reactant complex of the gas-phase protolysis TaH3Cp2 + HCl → TaH2Cp2Cl + H2, calculated as a singlet by ωB97X-D3(BJ) → internuclear distance R(H–H) of the bond created by the reaction 1.52 Å, H–H Mayer bond order (bond formed in the reaction) 0.09